Simulation summary

[DFT-HSE06] rutile titanium(IV) oxide, magnesium-on-titanium substitution (Mg_Ti), charge -1, spin 1/2, about Cs symmetry, nucleus: Ti with 6 O at 1.85 to 2.10 Å, 2.1 Å from the atom with the most spin (remark: this charge is never the stable one): principal ⁴⁷Ti hyperfine value (smallest in size) = 2.77 MHz, principal ⁴⁷Ti hyperfine value (middle in size) = 3.20 MHz, principal ⁴⁷Ti hyperfine value (largest in size) = 3.49 MHz, core-polarization part of the isotropic ⁴⁷Ti hyperfine coupling = -1.14 MHz